Relaxed structures from a DFT study of interstitial O at the threading screw (c-type) dislocation in GaN (P63mc)

They can include metastable forms and reference structures, such as a clean host or a free molecule. Learned potentials proposed many of the starting structures, and made any amorphous part.

The defect in the dipole's cell (Ga336N336O, charge -2), relaxed in r2SCAN:
673
Lattice="17.5781 -19.2567 2.5678 20.6375 19.2567 -2.5087 0 0 10.3674" pbc="T T T"
N 15.38 13.293 -1.415
N 16.969 10.53 -1.349
N 23.314 10.562 -1.298
N 24.892 13.332 -1.288
N 20.141 10.55 -1.246
N 18.544 13.311 -1.202
N 21.718 13.325 -1.164
N 20.105 16.087 -0.959
N 23.283 16.096 -0.994
Ga 13.752 8.691 -0.928
Ga 26.525 8.729 -0.871
Ga 15.346 11.446 -0.817
Ga 15.347 5.945 -0.663
Ga 24.934 5.981 -0.657
Ga 16.944 8.698 -0.69
Ga 23.334 8.726 -0.658
Ga 24.924 11.479 -0.725
Ga 20.139 8.715 -0.597
Ga 18.536 11.457 -0.628
Ga 21.731 11.47 -0.597
Ga 16.928 14.208 -0.594
Ga 18.546 5.96 -0.508
Ga 21.74 5.976 -0.504
Ga 20.122 14.214 -0.47
Ga 23.316 14.225 -0.511
N 4.24 3.24 -0.253
Ga 16.959 3.211 -0.326
Ga 20.151 3.223 -0.272
Ga 23.337 3.241 -0.331
Ga 18.504 16.961 -0.26
Ga 21.694 16.967 -0.232
O 30.666 1.176 -0.084
Ga 12.197 0.464 0.024
Ga 15.387 0.468 -0.005
Ga 18.574 0.471 0.009
Ga 21.747 0.483 0.019
Ga 24.896 0.513 -0.001
N 32.838 3.312 0.037
N 7.486 3.228 0.051
N 9.257 0.385 0.232
Ga 2.625 2.289 0.23
Ga 17.011 -2.28 0.328
Ga 5.821 2.286 0.349
Ga 23.388 -2.264 0.381
Ga 34.442 2.285 0.397
Ga 13.827 -2.279 0.487
N 9.049 5.947 0.493
N 31.23 6.008 0.515
Ga 26.567 -2.238 0.599
N 10.619 8.696 0.684
Ga 24.98 -5.021 0.775
N 8.943 -3.141 0.78
N 10.734 3.213 0.796
N 29.505 3.366 0.754
N 29.652 8.754 0.759
N 7.426 -5.92 0.926
Ga 12.243 -5.015 0.915
Ga 10.631 -2.238 0.941
Ga 9.047 2.383 0.86
Ga 31.268 2.672 0.909
Ga 7.392 5.028 0.865
Ga 32.905 5.112 0.883
N 12.223 5.939 0.962
N 28.021 6.031 0.958
N 13.795 8.689 1.027
Ga 26.565 -7.795 1.069
N 31.365 -3.171 1.104
Ga 8.984 7.773 1.141
N 26.47 8.758 1.084
N 15.393 11.43 1.136
Ga 10.649 -7.761 1.154
Ga 28.149 -5.014 1.165
N 24.892 11.508 1.23
N 5.806 -3.16 1.316
N 15.376 5.916 1.294
N 24.899 5.963 1.298
N 16.967 8.681 1.264
N 23.312 8.726 1.296
N 18.554 11.46 1.325
Ga 29.739 -7.8 1.428
Ga 9.06 -4.977 1.37
N 13.806 3.134 1.435
N 26.49 3.186 1.368
Ga 10.582 5.02 1.381
Ga 29.664 5.146 1.38
N 18.556 5.93 1.446
N 20.14 8.705 1.356
N 21.723 11.482 1.356
N 16.977 14.218 1.358
N 23.303 14.258 1.444
Ga 7.476 -7.764 1.51
N 34.507 -3.168 1.49
Ga 29.731 -2.192 1.51
N 21.732 5.948 1.451
Ga 12.164 7.779 1.526
N 20.135 14.237 1.483
Ga 31.323 -5.042 1.65
N 16.979 3.163 1.631
N 23.336 3.186 1.626
Ga 28.097 7.848 1.574
Ga 13.757 10.527 1.63
N 7.157 -0.369 1.664
N 28.255 0.38 1.719
N 20.159 3.178 1.684
Ga 26.515 10.585 1.729
N 18.546 16.996 1.693
N 21.707 17.005 1.722
Ga 5.872 -5.026 1.788
N 1.009 -0.406 1.848
N 4.154 -0.388 1.804
N 32.838 -0.349 1.822
Ga 26.525 5.067 1.844
Ga 15.349 7.776 1.831
Ga 15.371 13.245 1.816
Ga 7.392 -2.251 1.89
N 36.046 -0.403 1.907
Ga 28.138 2.329 1.873
Ga 13.753 5.022 1.863
Ga 24.928 7.818 1.864
Ga 16.953 10.52 1.881
Ga 23.331 10.564 1.932
Ga 24.923 13.327 1.94
N 12.251 0.283 1.98
N 15.417 0.394 1.951
N 18.594 0.418 1.964
N 21.78 0.426 1.976
N 24.978 0.419 1.962
Ga 18.547 7.787 1.995
Ga 21.739 7.805 2.007
Ga 20.14 10.544 1.984
Ga 18.542 13.282 2.026
Ga 32.886 -2.284 2.112
N 29.522 -0.289 2.082
Ga 12.232 2.216 2.052
Ga 16.953 5.038 2.096
Ga 23.339 5.061 2.097
Ga 21.73 13.304 2.065
Ga 4.241 -2.277 2.186
N 2.611 2.352 2.186
Ga 20.149 5.05 2.167
Ga 23.315 16.061 2.234
N 15.389 -16.022 2.315
N 18.602 -16.021 2.251
N 17.021 -2.334 2.282
N 20.214 -2.324 2.264
N 23.417 -2.322 2.34
Ga 8.802 0.346 2.309
Ga 15.384 2.287 2.317
Ga 24.946 2.319 2.297
N 5.796 2.38 2.298
Ga 20.122 16.043 2.269
N 13.84 -2.36 2.438
Ga 18.569 2.3 2.4
Ga 21.757 2.309 2.402
N 34.432 2.36 2.356
N 17.004 -13.282 2.509
N 20.21 -13.283 2.51
N 18.618 -5.066 2.487
N 21.814 -5.062 2.531
N 18.611 -10.544 2.609
N 17.017 -7.803 2.635
N 20.215 -7.804 2.617
N 15.423 -5.075 2.59
N 26.652 -2.342 2.58
Ga 2.591 0.463 2.586
Ga 5.711 0.475 2.582
Ga 31.311 0.578 2.63
N 23.421 -13.292 2.686
N 13.816 -13.245 2.667
N 15.414 -10.531 2.693
N 21.814 -10.546 2.682
N 23.413 -7.803 2.75
N 25.011 -5.054 2.73
Ga 17.009 -0.45 2.703
Ga 20.188 -0.443 2.706
Ga 23.378 -0.431 2.733
Ga 26.584 -0.425 2.741
Ga 34.457 0.453 2.67
Ga 37.64 0.455 2.661
Ga 17.007 -16.971 2.802
N 13.817 -7.803 2.805
Ga 13.847 -0.458 2.758
N 8.956 2.27 2.815
N 31.229 2.485 2.793
N 7.418 5.058 2.819
N 32.855 5.112 2.837
N 25.013 -10.557 2.909
N 12.206 -10.515 2.928
N 12.233 -5.083 2.867
N 10.678 -2.418 2.9
N 26.6 -7.811 3.024
Ga 18.62 -3.197 2.981
Ga 21.807 -3.188 3.014
Ga 4.196 3.211 2.973
Ga 15.421 -14.216 3.136
Ga 18.606 -14.219 3.062
Ga 21.79 -14.222 3.144
N 10.61 -7.757 3.111
N 28.2 -5.081 3.121
Ga 15.447 -3.205 3.072
Ga 10.717 -0.531 3.108
N 9.029 7.763 3.098
Ga 17.019 -11.463 3.244
Ga 20.202 -11.465 3.24
Ga 17.032 -5.953 3.209
Ga 20.211 -5.949 3.182
Ga 25.007 -3.168 3.179
Ga 18.616 -8.708 3.26
Ga 21.797 -8.708 3.32
Ga 23.392 -5.944 3.305
N 9.007 -4.984 3.33
Ga 7.372 3.177 3.264
Ga 32.909 3.242 3.296
N 10.628 4.972 3.342
N 29.625 5.09 3.333
Ga 23.382 -11.472 3.398
Ga 13.84 -11.434 3.404
Ga 15.436 -8.703 3.351
N 29.786 -7.811 3.384
Ga 13.855 -5.962 3.392
Ga 12.303 -3.232 3.37
Ga 24.972 -8.719 3.529
N 7.428 -7.742 3.467
N 29.931 -2.497 3.458
N 12.206 7.747 3.483
N 28.063 7.822 3.531
Ga 12.242 -8.684 3.584
Ga 26.555 -5.963 3.589
N 31.419 -5.104 3.597
N 13.794 10.518 3.586
Ga 10.653 -11.429 3.708
Ga 10.655 -5.92 3.736
N 5.839 -4.974 3.746
Ga 28.189 -3.248 3.674
Ga 8.979 5.92 3.718
Ga 31.293 5.976 3.744
N 26.484 10.578 3.685
N 7.423 -2.168 3.849
N 27.97 2.268 3.827
N 13.801 4.983 3.82
N 26.469 5.052 3.802
N 15.382 7.758 3.787
N 24.898 7.808 3.819
N 16.971 10.526 3.834
N 15.385 13.283 3.768
Ga 9.062 -8.674 3.918
Ga 28.15 -8.723 3.855
Ga 29.625 3.259 3.933
N 18.559 7.775 3.948
Ga 10.572 8.689 3.912
N 20.142 10.548 3.938
N 23.313 10.565 3.886
N 24.891 13.336 3.896
Ga 29.75 -5.979 4.008
Ga 9.077 -3.157 3.984
N 12.247 2.176 3.996
Ga 10.568 3.137 3.991
N 16.973 5.01 4.05
N 21.729 7.794 3.96
Ga 29.702 8.739 3.988
N 18.55 13.303 3.98
N 21.72 13.324 4.019
N 32.997 -2.272 4.051
N 4.247 -2.23 4.141
Ga 29.728 -0.712 4.121
N 20.146 5.026 4.12
N 23.312 5.041 4.05
Ga 7.475 -5.918 4.154
Ga 12.155 5.925 4.19
Ga 28.103 6 4.205
N 20.112 16.083 4.225
N 23.285 16.097 4.19
Ga 31.404 -3.32 4.348
N 15.39 2.246 4.271
N 24.883 2.286 4.25
Ga 13.752 8.689 4.256
Ga 26.517 8.744 4.317
N 18.566 2.265 4.354
N 21.735 2.276 4.356
Ga 15.348 11.439 4.367
Ga 5.89 -3.17 4.542
N 2.637 0.502 4.539
N 5.842 0.535 4.515
Ga 15.347 5.944 4.521
Ga 24.925 5.99 4.528
Ga 16.944 8.695 4.494
Ga 23.33 8.73 4.527
Ga 24.921 11.485 4.46
N 31.31 0.395 4.605
N 34.495 0.49 4.622
N 37.666 0.494 4.615
Ga 26.514 3.257 4.598
Ga 20.138 8.714 4.587
Ga 18.538 11.452 4.556
Ga 21.73 11.471 4.587
Ga 16.936 14.193 4.587
Ga 34.525 -3.237 4.714
N 13.78 -0.507 4.714
N 16.982 -0.488 4.658
N 20.164 -0.481 4.66
N 23.318 -0.479 4.686
N 26.399 -0.485 4.699
Ga 13.747 3.196 4.658
Ga 18.546 5.96 4.676
Ga 21.737 5.977 4.681
Ga 20.124 14.212 4.714
Ga 23.316 14.226 4.674
N 16.998 -16.913 4.759
N 18.604 -3.223 4.936
Ga 7.501 -0.403 4.903
Ga 28.007 0.514 4.917
N 4.242 3.24 4.93
Ga 16.958 3.211 4.858
Ga 20.15 3.224 4.912
Ga 23.331 3.244 4.853
Ga 18.51 16.954 4.924
N 18.601 -14.172 5.016
N 15.397 -3.228 5.028
N 21.807 -3.223 4.97
Ga 32.895 -0.514 5.026
Ga 4.251 -0.447 5.037
Ga 21.696 16.967 4.952
N 15.404 -14.172 5.092
N 21.797 -14.167 5.098
N 20.214 -5.962 5.137
N 25.014 -3.223 5.14
Ga 1.049 -0.46 5.077
Ga 36.077 -0.474 5.132
N 10.461 -0.404 5.09
N 17.007 -11.436 5.197
N 20.207 -11.437 5.193
N 18.611 -8.7 5.213
N 17.009 -5.961 5.162
Ga 12.197 0.464 5.208
Ga 15.387 0.468 5.179
Ga 18.572 0.471 5.193
Ga 21.743 0.484 5.203
Ga 24.886 0.514 5.181
N 7.487 3.227 5.234
N 32.843 3.239 5.231
N 15.408 -8.692 5.304
N 21.813 -8.706 5.274
N 13.798 -5.953 5.348
N 23.417 -5.967 5.261
N 12.167 -3.199 5.332
N 23.407 -11.453 5.351
N 13.809 -11.421 5.358
N 9.258 0.385 5.416
Ga 2.628 2.288 5.414
Ga 15.415 -16.053 5.538
Ga 18.596 -16.049 5.479
N 12.201 -8.685 5.541
N 25.01 -8.727 5.485
N 26.609 -5.978 5.546
Ga 17.011 -2.28 5.511
Ga 20.199 -2.276 5.491
Ga 5.822 2.286 5.533
N 28.223 -3.214 5.631
Ga 23.384 -2.264 5.564
Ga 34.472 2.26 5.583
Ga 17.013 -13.296 5.738
Ga 20.192 -13.295 5.74
N 10.609 -11.437 5.665
N 10.59 -5.923 5.695
Ga 18.614 -5.03 5.717
Ga 13.827 -2.278 5.67
N 9.049 5.945 5.677
N 31.238 5.975 5.699
Ga 18.609 -10.54 5.84
N 28.197 -8.737 5.812
Ga 20.206 -7.785 5.847
Ga 15.429 -5.031 5.821
Ga 21.799 -5.028 5.76
Ga 26.558 -2.242 5.785
Ga 31.282 2.262 5.839
Ga 13.843 -13.276 5.905
Ga 23.374 -13.306 5.913
Ga 15.43 -10.532 5.926
Ga 21.792 -10.544 5.911
N 9.019 -8.682 5.874
Ga 17.023 -7.783 5.867
N 29.603 3.216 5.872
N 10.619 8.691 5.867
N 29.659 8.739 5.943
Ga 13.836 -7.778 6.036
Ga 23.389 -7.79 5.978
N 29.792 -5.97 5.965
Ga 24.978 -5.024 5.956
N 8.943 -3.138 5.963
Ga 9.047 2.382 6.044
N 10.735 3.212 5.979
Ga 7.391 5.027 6.049
Ga 24.976 -10.562 6.137
N 7.426 -5.915 6.111
Ga 12.243 -5.013 6.099
Ga 10.632 -2.237 6.125
Ga 32.884 5.038 6.07
N 12.224 5.937 6.146
Ga 12.242 -10.525 6.158
N 28.077 5.967 6.158
N 13.795 8.686 6.211
Ga 10.65 -7.756 6.339
Ga 26.562 -7.801 6.251
Ga 28.138 -5.038 6.345
N 31.395 -3.197 6.274
Ga 8.983 7.77 6.324
N 26.488 8.735 6.272
N 15.395 11.423 6.32
N 16.969 8.679 6.448
N 24.898 11.5 6.415
N 5.806 -3.158 6.5
N 15.377 5.914 6.478
N 24.914 5.953 6.483
N 20.143 8.703 6.54
N 23.318 8.721 6.481
N 18.557 11.457 6.51
N 21.726 11.48 6.54
N 16.979 14.208 6.542
Ga 29.74 -7.805 6.611
Ga 9.06 -4.975 6.554
Ga 29.707 -2.291 6.628
N 13.806 3.133 6.619
N 26.519 3.165 6.557
Ga 10.582 5.019 6.565
Ga 29.724 5.016 6.555
N 18.558 5.929 6.63
N 21.738 5.946 6.635
N 23.304 14.255 6.628
Ga 7.475 -7.758 6.695
N 34.528 -3.191 6.67
Ga 12.164 7.777 6.71
N 20.135 14.237 6.668
Ga 31.329 -5.055 6.838
N 7.158 -0.368 6.848
N 16.98 3.162 6.815
N 23.343 3.182 6.81
Ga 28.119 7.809 6.757
Ga 13.758 10.523 6.815
N 28.23 0.347 6.887
N 20.162 3.177 6.868
Ga 26.523 10.571 6.913
N 18.536 16.995 6.879
N 21.704 17.004 6.907
Ga 5.872 -5.024 6.973
N 1.014 -0.407 7.032
N 4.156 -0.387 6.988
N 32.896 -0.42 6.989
Ga 13.754 5.021 7.046
Ga 26.541 5.049 7.029
Ga 15.35 7.774 7.015
Ga 24.936 7.809 7.048
Ga 15.372 13.237 7.001
Ga 7.393 -2.249 7.074
N 36.058 -0.413 7.092
N 15.417 0.393 7.135
N 18.594 0.418 7.148
N 24.982 0.41 7.145
Ga 28.162 2.29 7.07
Ga 16.954 10.516 7.065
Ga 23.335 10.56 7.116
Ga 24.925 13.323 7.124
N 29.498 -0.361 7.183
N 12.251 0.282 7.165
N 21.78 0.425 7.161
Ga 12.233 2.216 7.236
Ga 18.549 7.785 7.179
Ga 21.743 7.802 7.191
Ga 20.143 10.542 7.169
Ga 18.544 13.278 7.211
Ga 21.731 13.303 7.249
Ga 32.908 -2.326 7.285
Ga 16.954 5.038 7.28
Ga 23.346 5.058 7.282
N 18.607 -16.02 7.434
Ga 4.242 -2.276 7.37
N 20.211 -2.325 7.447
N 2.613 2.353 7.37
Ga 20.152 5.049 7.351
Ga 23.314 16.061 7.417
N 15.4 -16.023 7.495
N 17.02 -2.335 7.466
N 23.412 -2.325 7.523
Ga 8.803 0.346 7.494
Ga 15.385 2.287 7.501
Ga 24.954 2.311 7.481
N 34.449 2.337 7.542
N 5.797 2.381 7.482
Ga 20.118 16.044 7.453
N 13.839 -2.361 7.622
Ga 18.57 2.299 7.584
Ga 21.761 2.308 7.587
N 17.002 -13.284 7.693
N 20.209 -13.283 7.694
N 18.616 -5.068 7.671
N 21.811 -5.064 7.715
Ga 31.318 0.438 7.699
N 18.609 -10.545 7.793
N 17.014 -7.807 7.819
N 20.213 -7.806 7.8
N 15.421 -5.077 7.774
N 26.639 -2.353 7.765
Ga 2.593 0.463 7.77
Ga 5.712 0.476 7.766
Ga 37.645 0.453 7.843
N 31.265 2.325 7.83
N 13.8 -13.275 7.859
N 23.42 -13.294 7.87
N 15.408 -10.541 7.879
N 21.813 -10.548 7.865
N 23.41 -7.806 7.933
N 25.004 -5.061 7.912
Ga 13.847 -0.459 7.942
Ga 17.009 -0.451 7.888
Ga 20.188 -0.444 7.89
Ga 23.377 -0.434 7.918
Ga 26.577 -0.436 7.947
Ga 34.463 0.433 7.85
Ga 17.015 -16.973 7.986
N 13.814 -7.807 7.989
N 8.957 2.27 7.999
N 7.419 5.059 8.002
N 32.849 5.07 8.02
N 25.01 -10.562 8.092
N 12.202 -10.527 8.113
N 12.232 -5.085 8.052
N 10.678 -2.42 8.084
Ga 18.606 -14.22 8.246
N 26.592 -7.827 8.206
Ga 18.619 -3.198 8.165
Ga 21.804 -3.19 8.198
Ga 4.197 3.212 8.157
Ga 15.42 -14.223 8.321
Ga 21.79 -14.223 8.328
N 10.61 -7.763 8.296
N 28.177 -5.127 8.3
Ga 15.446 -3.206 8.256
Ga 10.717 -0.532 8.293
N 9.029 7.764 8.282
Ga 17.017 -11.466 8.428
Ga 20.2 -11.466 8.424
Ga 18.614 -8.709 8.444
Ga 17.03 -5.955 8.393
Ga 20.209 -5.95 8.367
Ga 24.994 -3.176 8.363
Ga 7.373 3.178 8.448
Ga 32.859 3.178 8.426
Ga 15.433 -8.71 8.535
Ga 21.795 -8.71 8.504
Ga 23.386 -5.948 8.489
N 9.008 -4.987 8.514
N 29.885 -2.644 8.544
N 10.628 4.973 8.526
N 29.655 4.975 8.516
Ga 13.832 -11.455 8.588
Ga 23.38 -11.475 8.582
N 29.785 -7.821 8.567
Ga 13.854 -5.965 8.576
Ga 12.302 -3.234 8.554
Ga 24.966 -8.727 8.714
N 7.432 -7.749 8.651
N 12.206 7.749 8.668
N 28.075 7.789 8.711
Ga 12.24 -8.694 8.769
Ga 26.536 -5.986 8.778
N 31.42 -5.122 8.787
N 13.793 10.521 8.771
Ga 10.653 -11.458 8.893
Ga 10.654 -5.925 8.92
N 5.84 -4.976 8.93
Ga 28.143 -3.309 8.86
Ga 8.979 5.921 8.902
Ga 31.284 5.939 8.92
N 26.488 10.567 8.867
Ga 28.147 -8.729 9.039
N 7.423 -2.169 9.033
N 27.987 2.214 9.033
N 13.801 4.984 9.004
N 26.475 5.028 8.983
N 15.382 7.76 8.971
N 24.902 7.799 9.002
Ga 9.064 -8.686 9.102
N 18.559 7.777 9.131
N 21.731 7.794 9.144
Ga 10.573 8.691 9.095
Ga 29.746 -5.992 9.191
Ga 9.077 -3.159 9.168
N 32.982 -2.306 9.237
Ga 29.6 -0.9 9.156
N 12.247 2.176 9.18
Ga 10.568 3.137 9.175
Ga 29.686 3.105 9.165
N 16.973 5.01 9.234
N 23.315 5.038 9.234
Ga 29.703 8.725 9.17
Ga 7.476 -5.923 9.338
N 4.246 -2.23 9.326
N 20.148 5.026 9.304
N 24.887 2.279 9.431
Ga 12.156 5.926 9.373
Ga 28.124 5.954 9.37
Ga 31.375 -3.335 9.536
N 15.39 2.246 9.454
N 18.567 2.265 9.537
N 21.738 2.275 9.54
N 31.26 0.049 9.611
Ga 5.89 -3.171 9.725
N 2.633 0.502 9.723
N 5.84 0.535 9.699
N 16.983 -0.489 9.842
N 20.166 -0.481 9.844
N 34.466 0.493 9.811
N 37.657 0.495 9.799
Ga 13.747 3.196 9.842
Ga 26.528 3.236 9.779
N 17.002 -16.915 9.943
Ga 34.52 -3.251 9.899
N 13.78 -0.507 9.897
N 23.324 -0.479 9.87
N 26.42 -0.478 9.904
N 18.605 -3.224 10.12
Ga 7.5 -0.404 10.086
Ga 28.079 0.482 10.125
N 18.602 -14.173 10.2
N 15.397 -3.229 10.212
N 21.809 -3.222 10.154
Ga 32.923 -0.564 10.238
Ga 4.249 -0.447 10.221
N 15.405 -14.179 10.276
N 21.797 -14.167 10.282
N 17.009 -5.962 10.346
N 20.214 -5.963 10.321
N 25.018 -3.223 10.324
Ga 1.043 -0.459 10.261
Ga 36.068 -0.469 10.316
N 10.461 -0.405 10.274
N 17.006 -11.438 10.381
N 20.207 -11.437 10.377
N 18.611 -8.701 10.397
N 23.419 -5.967 10.445
N 23.407 -11.452 10.536
N 13.805 -11.436 10.541
N 15.406 -8.697 10.488
N 21.814 -8.706 10.458
N 13.797 -5.956 10.532
N 12.167 -3.2 10.517
Ga 15.414 -16.06 10.724
Ga 18.597 -16.049 10.663
N 12.199 -8.694 10.725
N 25.012 -8.725 10.671
N 26.614 -5.971 10.736
Ga 20.2 -2.277 10.675
N 10.608 -11.463 10.849
N 28.244 -3.188 10.824
Ga 17.011 -13.299 10.922
Ga 20.192 -13.295 10.923
N 10.59 -5.927 10.879
Ga 18.614 -5.031 10.901
Ga 21.8 -5.028 10.944
Ga 18.608 -10.541 11.023
N 28.197 -8.736 10.996
Ga 17.021 -7.785 11.05
Ga 20.206 -7.786 11.031
Ga 15.428 -5.032 11.004
Ga 13.832 -13.296 11.078
Ga 23.375 -13.305 11.097
Ga 15.425 -10.539 11.107
Ga 21.792 -10.544 11.095
N 9.02 -8.693 11.058
N 29.791 -5.966 11.148
Ga 13.833 -7.782 11.219
Ga 23.39 -7.788 11.163
Ga 24.977 -10.56 11.321
Ga 12.237 -10.538 11.339
